Simulation summary

Within r²SCAN, an O atom (bonded to 2 In and 1 Zn; to 2 In and 2 Zn without the defect; 2.73 Å from the defect) at an O vacancy holding one H (charge +1; as H on metal; the missing O was bonded to 3 In and 1 Zn; nearest metals Zn at 2.0 Å, In at 2.3 Å, In at 2.4 Å, In at 2.8 Å and In at 2.8 Å) in a-In–Ga–Zn–O with cation ratio In:Ga:Zn = 5:1:6 (remark: not checked against measurements; a learned potential made the glass; without the cell's charged background, about 0.2 eV higher per unit of positive charge; with the core hole its sign may differ) is found to have an initial-state O 1s binding energy relative to the average for oxygen in the defect-free film of -0.11 eV and a defect-induced initial-state shift in the O 1s binding energy of the same atom of 0.04 eV.
Within GGA-PBEsol, amorphous Ti36W24N40 (melt-quenched) (remark: its elements have begun to separate, so it may depend on the cell's size; a learned potential made the glass) is found to have a shortest W–W distance of 2.46 Å, a shortest W–Ti distance of 2.55 Å, a shortest W–N distance of 1.90 Å, a shortest Ti–Ti distance of 2.57 Å, a shortest Ti–N distance of 1.86 Å and a shortest N–N distance of 2.43 Å.
initially adsorbate-free monoclinic WO3(001) after uptake of 3.7 HF per nm² (in-plane supercell area: 1.08 nm2) was studied in r²SCAN+rVV10, where its vacuum level shift relative to the unmodified surface, referenced to the electrostatic potential deep in the slab equals 0.09 eV.
An O atom (of a hydroxyl; neighbours Zn at 2.18 Å (which has 6 O), In at 2.20 Å (3 O), In at 2.28 Å (6 O); H at 1.001 Å; 1.0 Å from the defect) at interstitial H (charge -1; as a hydroxyl; nearest metals Zn at 2.2 Å, In at 2.4 Å, In at 2.6 Å, In at 2.8 Å and Ga at 3.3 Å) in a-In–Ga–Zn–O with cation ratio In:Ga:Zn = 2:3:1 was studied in LAK on r²SCAN geometries (remark: such values missed their lab check; a learned potential made the glass; metals trap two of the electrons, and in HSE06 such forms are almost never as stable as charge +1), where its C_Q(¹⁷O) equals -4.42 MHz and its EFG asymmetry parameter η equals 0.61.